We ran r2SCAN-L on RePd₆Au₂ [C2/m] (under biaxial strain of +1% in the (010) plane) and found that its R at 589 nm is 68.72 %, its refractive index n (λ = 589 nm) is 2.855, its k (589 nm) is 4.653, its refractive index n (λ = 193 nm) is 1.060 and its k (193 nm) is 1.648. When InGeP [P6₃mc] (under biaxial strain of -3% in the (112̄0) plane) is calculated with PBEsol, the R at 589 nm is 69.61 %, the refractive index n (λ = 589 nm) is 3.124, the k (589 nm) is 4.910, the refractive index n (λ = 193 nm) is 0.556 and the k (193 nm) is 2.348. We ran r²SCAN on MgBi₂O₆ [P4₂/mnm] (under biaxial strain of +1% in the (001) plane) and found that its R at 589 nm is 20.12 %, its refractive index n (λ = 589 nm) is 2.524, its k (589 nm) is 0.469, its refractive index n (λ = 193 nm) is 1.774 and its k (193 nm) is 0.655. When Ta₂MoS₄Se₂ [P6̄m2] (under biaxial strain of +1.5% in the (0001) plane) is calculated with rev-vdW-DF2, the R at 589 nm is 35.12 %, the refractive index n (λ = 589 nm) is 3.804, the k (589 nm) is 0.613, the refractive index n (λ = 193 nm) is 2.066 and the k (193 nm) is 1.985. When B11 TiAu (under biaxial strain of +1.5% in the (110) plane) is calculated with PBEsol, the R at 589 nm is 58.18 %, the refractive index n (λ = 589 nm) is 3.353, the k (589 nm) is 3.623, the refractive index n (λ = 193 nm) is 1.327 and the k (193 nm) is 2.211. We ran r²SCAN on LaBiS [P4/nmm] (remark: doubtful) and found that its R at 589 nm is 36.77 %, its refractive index n (λ = 589 nm) is 1.843 and its k (589 nm) is 1.891. We ran MS0 on Sr₂InAg₄Ga₃ [P4̄m2] (remark: doubtful) and found that its R at 589 nm is 76.21 % and its k (589 nm) is 4.076. We ran SOGGA11 on Zr₂AuIn₃ [R3̄m] and found that its R at 589 nm is 47.48 %, its k (589 nm) is 2.551, its refractive index n (λ = 193 nm) is 0.894 and its k (193 nm) is 2.304. We ran LAK on MgTiCdGa [Pmmm] (under biaxial strain of -1.5% in the (010) plane) and found that its R at 589 nm is 47.76 %, its refractive index n (λ = 589 nm) is 3.295, its k (589 nm) is 2.604, its refractive index n (λ = 193 nm) is 0.825 and its k (193 nm) is 2.634. We ran G0W0+BSE on andalusite (Al₂SiO₅) (at 4 gigapascals) and found that its R at 589 nm is 5.965 %, its refractive index n (λ = 589 nm) is 1.646, its refractive index n (λ = 193 nm) is 1.817 and its k (193 nm) is 0.000. When Al2SiO5 (andalusite, Pnnm) at ambient pressure is measured, the refractive index is 1.639 (at 589 nm, mean over directions). We ran PBEsol on PtCu₃ [Pmm2] (under uniaxial strain of -3% in the [010] direction) and found that its R at 589 nm is 65.65 %, its refractive index n (λ = 589 nm) is 2.189, its k (589 nm) is 3.914, its refractive index n (λ = 193 nm) is 1.275 and its k (193 nm) is 1.692. We ran PBEsol on Ag2AuCu5 [Amm2] (at 10 GPa) and found that its R at 589 nm is 71.71 %, its refractive index n (λ = 589 nm) is 1.116, its k (589 nm) is 3.362, its refractive index n (λ = 193 nm) is 1.173 and its k (193 nm) is 1.444. When SrCoMgGa₂ [P4/mmm] is calculated with TM, the R at 589 nm is 50.28 %, the refractive index n (λ = 589 nm) is 4.064, the k (589 nm) is 2.655, the refractive index n (λ = 193 nm) is 0.953 and the k (193 nm) is 2.017. We ran r²SCAN on VW2 [P21/m] (remark: doubtful: two programs disagree under PBEsol) and found that its R at 589 nm is 56.37 %, its refractive index n (λ = 589 nm) is 3.420, its k (589 nm) is 3.438 and its k (193 nm) is 3.170. When Ti2NbMn3 [P4/mmm] (-0.75% uniaxial strain along [001]) is calculated with PBEsol, the R at 589 nm is 62.32 %, the refractive index n (λ = 589 nm) is 4.748, the k (589 nm) is 4.167, the refractive index n (λ = 193 nm) is 0.735 and the k (193 nm) is 2.651. We ran r2SCAN+D3(BJ) on HfZrVSe₆ [R3] (constrained to the HfZrTaSe₆ lattice) and found that its R at 589 nm is 35.66 %, its refractive index n (λ = 589 nm) is 3.171, its k (589 nm) is 1.522, its refractive index n (λ = 193 nm) is 1.637 and its k (193 nm) is 1.720. When NaCu₂AsSe₄ [P4̄2m] (constrained to the AgCu₂AsSe₄ lattice) is calculated with r²SCAN (remark: doubtful: it relaxed to a cell whose proportions differ from the given one's by over 8%), the R at 589 nm is 43.47 %, the refractive index n (λ = 589 nm) is 2.199, the k (589 nm) is 2.308, the refractive index n (λ = 193 nm) is 1.784 and the k (193 nm) is 1.669. When AuZn₅ [P4/mmm] is calculated with r²SCAN, the R at 589 nm is 86.47 %, the refractive index n (λ = 589 nm) is 1.253, the k (589 nm) is 5.654, the refractive index n (λ = 193 nm) is 0.480 and the k (193 nm) is 1.826. When Ta₂Ni₅Pd₅ [Pmmm] is calculated with MS-PBEl, the R at 589 nm is 59.66 %, the refractive index n (λ = 589 nm) is 3.853, the k (589 nm) is 3.829, the refractive index n (λ = 193 nm) is 1.157 and the k (193 nm) is 2.119. When BaBiO3 [Pm-3m] (at 16 GPa) is calculated with r²SCAN, the R at 589 nm is 5.631 %, the refractive index n (λ = 589 nm) is 0.642, the k (589 nm) is 0.159, the refractive index n (λ = 193 nm) is 2.278 and the k (193 nm) is 0.719. When Hf₂VSn [P4/mmm] is calculated with TASK, the R at 589 nm is 47.68 %, the refractive index n (λ = 589 nm) is 3.202, the k (589 nm) is 2.612, the refractive index n (λ = 193 nm) is 1.557 and the k (193 nm) is 2.308. When ReNiSn [P4̄3m] is calculated with PBEsol, the R at 589 nm is 55.82 %, the refractive index n (λ = 589 nm) is 3.965, the k (589 nm) is 3.353, the refractive index n (λ = 193 nm) is 1.199 and the k (193 nm) is 2.491. We ran r²SCAN on Mg₄Pt₂GaPb [P6̄m2] (constrained to the Mg₄Pt₂GaGe lattice) and found that its R at 589 nm is 49.78 %, its refractive index n (λ = 589 nm) is 3.348, its k (589 nm) is 2.786, its refractive index n (λ = 193 nm) is 1.309 and its k (193 nm) is 1.723. When PdNi₂AuIn₂ [Cmmm] is calculated with PBEsol, the R at 589 nm is 57.91 %, the refractive index n (λ = 589 nm) is 2.120, the k (589 nm) is 3.227, the refractive index n (λ = 193 nm) is 1.167 and the k (193 nm) is 1.733. We ran optPBE-vdW on ScCl3 [Pmmn] and found that its R at 589 nm is 12.90 %, its refractive index n (λ = 589 nm) is 2.121, its k (589 nm) is 0.000, its refractive index n (λ = 193 nm) is 1.404 and its k (193 nm) is 0.960. We ran LDA on CSe2 [P-3m1] and found that its R at 589 nm is 58.02 %, its refractive index n (λ = 589 nm) is 2.697, its k (589 nm) is 3.469, its refractive index n (λ = 193 nm) is 0.501 and its k (193 nm) is 2.333. When NbAs [Pnma] (constrained to the MoAs lattice) is calculated with MGGAC, the R at 589 nm is 47.12 %, the refractive index n (λ = 589 nm) is 3.479, the k (589 nm) is 2.501, the refractive index n (λ = 193 nm) is 2.221 and the k (193 nm) is 2.395. When Ti₃Fe₄Ga [P4/mmm] is calculated with SCAN, the R at 589 nm is 55.39 %, the refractive index n (λ = 589 nm) is 5.107, the k (589 nm) is 2.914, the refractive index n (λ = 193 nm) is 1.067 and the k (193 nm) is 2.471. We ran HSE06+BSE on FrRbK₂Cl₄ [P2/m] and found that its R at 589 nm is 6.890 % and its refractive index n (λ = 589 nm) is 1.712. When gamma-MoNi₃ is calculated with OFR2, the R at 589 nm is 65.26 %, the refractive index n (λ = 589 nm) is 4.930, the k (589 nm) is 4.647, the refractive index n (λ = 193 nm) is 0.988 and the k (193 nm) is 2.024. We ran PBEsol on Hf₂VIn [P4/mmm] (under biaxial strain of +1% in the (001) plane) and found that its R at 589 nm is 48.95 %, its refractive index n (λ = 589 nm) is 4.043, its refractive index n (λ = 193 nm) is 1.187 and its k (193 nm) is 1.944. We ran HSE06+BSE on orthorhombic BaSiO₃ and found that its R at 589 nm is 7.775 % and its refractive index n (λ = 589 nm) is 1.773. Measurements on BaSiO3 (P212121) find a refractive index of 1.67.